When the gas-phase reaction Ge(tBu)4 → Ge(tBu)3 + tBu is calculated with a collision-limit estimate on ωB97M-V//PBE0-D3(BJ) (remark: not checked against measurements), the upper-bound log10 k(p→∞) at 200 °C, with k in s⁻¹ is -6.4, the upper-bound log10 k(p→∞) at 300 °C, with k in s⁻¹ is -1.5 and the upper-bound log10 k(p→∞) at 400 °C, with k in s⁻¹ is 2.0.
When the gas-phase reaction [Be(NEt2)2]2 → 2 Be(NEt2)2 is calculated with a collision-limit estimate on r2SCAN-D4//PBE0-D3(BJ) (remark: not checked against measurements), the upper-bound log10 k(p→∞) at 200 °C, with k in s⁻¹ is 0.8, the upper-bound log10 k(p→∞) at 300 °C, with k in s⁻¹ is 4.5 and the upper-bound log10 k(p→∞) at 400 °C, with k in s⁻¹ is 7.2.
We ran a collision-limit estimate on PBE0-D3(BJ) on the gas-phase reaction SiH3(dmp) → SiH3 + dmp (dmp: 3-dimethylaminopropyl) (remark: not checked against measurements) and found that its upper-bound log10 k(p→∞) at 200 °C, with k in s⁻¹ is -18.4, its upper-bound log10 k(p→∞) at 300 °C, with k in s⁻¹ is -11.7 and its upper-bound log10 k(p→∞) at 400 °C, with k in s⁻¹ is -7.0.
We ran a collision-limit estimate on ωB97M-V//PBE0-D3(BJ) on the gas-phase reaction ZnMe(OtBu) → Zn(OtBu) + Me (remark: not checked against measurements) and found that its upper-bound log10 k(p→∞) at 200 °C, with k in s⁻¹ is -17.6, its upper-bound log10 k(p→∞) at 300 °C, with k in s⁻¹ is -11.4 and its upper-bound log10 k(p→∞) at 400 °C, with k in s⁻¹ is -7.0.
When the gas-phase reaction [InH]2 → 2 InH is calculated with a collision-limit estimate on ωB97M-V//PBE0-D3(BJ) (remark: not checked against measurements), the upper-bound log10 k(p→∞) at 200 °C, with k in s⁻¹ is 3.9, the upper-bound log10 k(p→∞) at 300 °C, with k in s⁻¹ is 6.0 and the upper-bound log10 k(p→∞) at 400 °C, with k in s⁻¹ is 7.4.
We ran a collision-limit estimate on ωB97M-V//PBE0-D3(BJ) on the gas-phase reaction ReCp(CO)2(thf) → ReCp(CO)(thf) + CO (thf: tetrahydrofuran) (remark: not checked against measurements) and found that its upper-bound log10 k(p→∞) at 200 °C, with k in s⁻¹ is -8.5, its upper-bound log10 k(p→∞) at 300 °C, with k in s⁻¹ is -3.8 and its upper-bound log10 k(p→∞) at 400 °C, with k in s⁻¹ is -0.6.
When the gas-phase reaction ZrCl3(NH2) → ZrCl2(NH2) + Cl is calculated with a collision-limit estimate on PBE0-D3(BJ) (remark: not checked against measurements), the upper-bound log10 k(p→∞) at 200 °C, with k in s⁻¹ is -36.6, the upper-bound log10 k(p→∞) at 300 °C, with k in s⁻¹ is -27.4 and the upper-bound log10 k(p→∞) at 400 °C, with k in s⁻¹ is -21.0.
We ran a collision-limit estimate on PBE0-D3(BJ) on the gas-phase reaction Ga(NH2)2(NMe2) → Ga(NH2)2 + NMe2 (remark: not checked against measurements) and found that its upper-bound log10 k(p→∞) at 200 °C, with k in s⁻¹ is -13.8, its upper-bound log10 k(p→∞) at 300 °C, with k in s⁻¹ is -8.1 and its upper-bound log10 k(p→∞) at 400 °C, with k in s⁻¹ is -4.0.
We ran a collision-limit estimate on ωB97M(2)//PBE0-D3(BJ) on the gas-phase reaction [AgCl]2 → 2 AgCl (remark: not checked against measurements) and found that its upper-bound log10 k(p→∞) at 200 °C, with k in s⁻¹ is -3.7, its upper-bound log10 k(p→∞) at 300 °C, with k in s⁻¹ is -0.2 and its upper-bound log10 k(p→∞) at 400 °C, with k in s⁻¹ is 2.3.
We ran a collision-limit estimate on PBE0-D3(BJ) on the gas-phase reaction MoCl3(OH)2 → MoCl3(OH) + OH (remark: not checked against measurements) and found that its upper-bound log10 k(p→∞) at 200 °C, with k in s⁻¹ is -11.1, its upper-bound log10 k(p→∞) at 300 °C, with k in s⁻¹ is -6.0 and its upper-bound log10 k(p→∞) at 400 °C, with k in s⁻¹ is -2.4.
We ran a collision-limit estimate on ωB97M(2)//PBE0-D3(BJ) on the gas-phase reaction NbF5 → NbF4 + F (remark: not checked against measurements) and found that its upper-bound log10 k(p→∞) at 200 °C, with k in s⁻¹ is -39.0, its upper-bound log10 k(p→∞) at 300 °C, with k in s⁻¹ is -29.1 and its upper-bound log10 k(p→∞) at 400 °C, with k in s⁻¹ is -22.1.
We ran a collision-limit estimate on ωB97M(2)//PBE0-D3(BJ) on the gas-phase reaction GeMe3(tBu) → GeMe3 + tBu (remark: not checked against measurements) and found that its upper-bound log10 k(p→∞) at 200 °C, with k in s⁻¹ is -13.7, its upper-bound log10 k(p→∞) at 300 °C, with k in s⁻¹ is -7.8 and its upper-bound log10 k(p→∞) at 400 °C, with k in s⁻¹ is -3.6.
We ran a collision-limit estimate on ωB97M(2)//PBE0-D3(BJ) on the gas-phase reaction SnEtCl3 → SnEtCl2 + Cl (remark: not checked against measurements) and found that its upper-bound log10 k(p→∞) at 200 °C, with k in s⁻¹ is -23.7, its upper-bound log10 k(p→∞) at 300 °C, with k in s⁻¹ is -16.6 and its upper-bound log10 k(p→∞) at 400 °C, with k in s⁻¹ is -11.6.
We ran a collision-limit estimate on CCSD(T)//PBE0-D3(BJ) on the gas-phase reaction SnMe3(NHtBu) → SnMe3 + NHtBu (remark: not checked against measurements) and found that its upper-bound log10 k(p→∞) at 200 °C, with k in s⁻¹ is -14.0, its upper-bound log10 k(p→∞) at 300 °C, with k in s⁻¹ is -8.1 and its upper-bound log10 k(p→∞) at 400 °C, with k in s⁻¹ is -4.0.
When the gas-phase reaction ScCl3(CO) → ScCl3 + CO is calculated with a collision-limit estimate on PBE0-D3(BJ) (remark: not checked against measurements), the upper-bound log10 k(p→∞) at 200 °C, with k in s⁻¹ is 9.6, the upper-bound log10 k(p→∞) at 300 °C, with k in s⁻¹ is 10.9 and the upper-bound log10 k(p→∞) at 400 °C, with k in s⁻¹ is 11.8.
When the gas-phase reaction Ru(PhEt)(chd) → Ru(PhEt) + chd (PhEt: ethylbenzene, chd: 1,3-cyclohexadiene) is calculated with a collision-limit estimate on CCSD(T)//PBE0-D3(BJ) (remark: not checked against measurements), the upper-bound log10 k(p→∞) at 200 °C, with k in s⁻¹ is -21.1, the upper-bound log10 k(p→∞) at 300 °C, with k in s⁻¹ is -13.8 and the upper-bound log10 k(p→∞) at 400 °C, with k in s⁻¹ is -8.7.
When the gas-phase reaction ZrCp2Me2 → ZrCpMe2 + Cp is calculated with a collision-limit estimate on ωB97M(2)//PBE0-D3(BJ) (remark: not checked against measurements), the upper-bound log10 k(p→∞) at 200 °C, with k in s⁻¹ is -26.9, the upper-bound log10 k(p→∞) at 300 °C, with k in s⁻¹ is -18.5 and the upper-bound log10 k(p→∞) at 400 °C, with k in s⁻¹ is -12.5.
When the gas-phase reaction Ni(CO)3(OH2) → Ni(CO)3 + H2O is calculated with a collision-limit estimate on CCSD(T)//PBE0-D3(BJ) (remark: not checked against measurements; at the collision or kT/h limit), the upper-bound log10 k(p→∞) at 200 °C, with k in s⁻¹ is 13.0, the upper-bound log10 k(p→∞) at 300 °C, with k in s⁻¹ is 13.1 and the upper-bound log10 k(p→∞) at 400 °C, with k in s⁻¹ is 13.1.
When the gas-phase reaction CoCl2(SMe2) → CoCl2 + Me2S is calculated with a collision-limit estimate on CCSD(T)//PBE0-D3(BJ) (remark: not checked against measurements), the upper-bound log10 k(p→∞) at 200 °C, with k in s⁻¹ is 6.3, the upper-bound log10 k(p→∞) at 300 °C, with k in s⁻¹ is 8.1 and the upper-bound log10 k(p→∞) at 400 °C, with k in s⁻¹ is 9.4.
We ran a collision-limit estimate on r2SCAN-D4//PBE0-D3(BJ) on the gas-phase reaction Sb(OEt)3 → Sb(OEt)2 + OEt (remark: not checked against measurements) and found that its upper-bound log10 k(p→∞) at 200 °C, with k in s⁻¹ is -13.2, its upper-bound log10 k(p→∞) at 300 °C, with k in s⁻¹ is -7.4 and its upper-bound log10 k(p→∞) at 400 °C, with k in s⁻¹ is -3.3.
We ran a collision-limit estimate on ωB97M-V//PBE0-D3(BJ) on the gas-phase reaction WCl2(OiPr)4 → WCl2(OiPr)3 + OiPr (remark: not checked against measurements) and found that its upper-bound log10 k(p→∞) at 200 °C, with k in s⁻¹ is -13.3, its upper-bound log10 k(p→∞) at 300 °C, with k in s⁻¹ is -7.3 and its upper-bound log10 k(p→∞) at 400 °C, with k in s⁻¹ is -3.2.
We ran a collision-limit estimate on ωB97M-V//PBE0-D3(BJ) on the gas-phase reaction GaH2(hmds) → GaH2 + hmds (hmds: bis(trimethylsilyl)amido) (remark: not checked against measurements) and found that its upper-bound log10 k(p→∞) at 200 °C, with k in s⁻¹ is -25.1, its upper-bound log10 k(p→∞) at 300 °C, with k in s⁻¹ is -17.4 and its upper-bound log10 k(p→∞) at 400 °C, with k in s⁻¹ is -12.0.
When the gas-phase reaction Se(SH)2 → Se(SH) + SH is calculated with a collision-limit estimate on CCSD(T)//PBE0-D3(BJ) (remark: not checked against measurements), the upper-bound log10 k(p→∞) at 200 °C, with k in s⁻¹ is -5.5, the upper-bound log10 k(p→∞) at 300 °C, with k in s⁻¹ is -1.5 and the upper-bound log10 k(p→∞) at 400 °C, with k in s⁻¹ is 1.3.
When the gas-phase reaction GeH2Me2 → GeH2Me + Me is calculated with a collision-limit estimate on ωB97M-V//PBE0-D3(BJ) (remark: not checked against measurements), the upper-bound log10 k(p→∞) at 200 °C, with k in s⁻¹ is -17.7, the upper-bound log10 k(p→∞) at 300 °C, with k in s⁻¹ is -11.4 and the upper-bound log10 k(p→∞) at 400 °C, with k in s⁻¹ is -6.9.
When the gas-phase reaction AlMeCl2 → AlMeCl + Cl is calculated with a collision-limit estimate on PBE0-D3(BJ) (remark: not checked against measurements), the upper-bound log10 k(p→∞) at 200 °C, with k in s⁻¹ is -36.3, the upper-bound log10 k(p→∞) at 300 °C, with k in s⁻¹ is -27.0 and the upper-bound log10 k(p→∞) at 400 °C, with k in s⁻¹ is -20.5.
When the gas-phase reaction V(iBu)4 → V(iBu)3 + iBu is calculated with a collision-limit estimate on ωB97M-V//PBE0-D3(BJ) (remark: not checked against measurements), the upper-bound log10 k(p→∞) at 200 °C, with k in s⁻¹ is 0.2, the upper-bound log10 k(p→∞) at 300 °C, with k in s⁻¹ is 3.8 and the upper-bound log10 k(p→∞) at 400 °C, with k in s⁻¹ is 6.2.
We ran a collision-limit estimate on CCSD(T)//PBE0-D3(BJ) on the gas-phase reaction FeCp(SiH3)(CO)2 → Fe(SiH3)(CO)2 + Cp (remark: not checked against measurements; a ground state's spin is unsure; a large T1 diagnostic) and found that its upper-bound log10 k(p→∞) at 200 °C, with k in s⁻¹ is -31.2, its upper-bound log10 k(p→∞) at 300 °C, with k in s⁻¹ is -22.0 and its upper-bound log10 k(p→∞) at 400 °C, with k in s⁻¹ is -15.6.
We ran a collision-limit estimate on r2SCAN-D4//PBE0-D3(BJ) on the gas-phase reaction TeMe(NEtMe) → TeMe + NEtMe (remark: not checked against measurements; spin-orbit coupling is treated only roughly) and found that its upper-bound log10 k(p→∞) at 200 °C, with k in s⁻¹ is 2.8, its upper-bound log10 k(p→∞) at 300 °C, with k in s⁻¹ is 5.6 and its upper-bound log10 k(p→∞) at 400 °C, with k in s⁻¹ is 7.5.
We ran a collision-limit estimate on ωB97M(2)//PBE0-D3(BJ) on the gas-phase reaction AsF2 → AsF + F (remark: not checked against measurements) and found that its upper-bound log10 k(p→∞) at 200 °C, with k in s⁻¹ is -32.9, its upper-bound log10 k(p→∞) at 300 °C, with k in s⁻¹ is -24.3 and its upper-bound log10 k(p→∞) at 400 °C, with k in s⁻¹ is -18.3.
When the gas-phase reaction MnCp(CO)2(PMe3) → MnCp(CO)(PMe3) + CO is calculated with a collision-limit estimate on ωB97M-V//PBE0-D3(BJ) (remark: not checked against measurements; unsure, as CCSD(T) disagrees), the upper-bound log10 k(p→∞) at 200 °C, with k in s⁻¹ is 0.4, the upper-bound log10 k(p→∞) at 300 °C, with k in s⁻¹ is 3.8 and the upper-bound log10 k(p→∞) at 400 °C, with k in s⁻¹ is 6.1.
We ran a collision-limit estimate on ωB97M-V//PBE0-D3(BJ) on the gas-phase reaction Si(OMe)3(OSiH3) → Si(OMe)3 + OSiH3 (remark: not checked against measurements) and found that its upper-bound log10 k(p→∞) at 200 °C, with k in s⁻¹ is -46.9, its upper-bound log10 k(p→∞) at 300 °C, with k in s⁻¹ is -35.3 and its upper-bound log10 k(p→∞) at 400 °C, with k in s⁻¹ is -27.2.
When the gas-phase reaction ReO3I → ReO3 + I is calculated with a collision-limit estimate on CCSD(T)//PBE0-D3(BJ) (remark: not checked against measurements), the upper-bound log10 k(p→∞) at 200 °C, with k in s⁻¹ is -14.1, the upper-bound log10 k(p→∞) at 300 °C, with k in s⁻¹ is -8.8 and the upper-bound log10 k(p→∞) at 400 °C, with k in s⁻¹ is -5.0.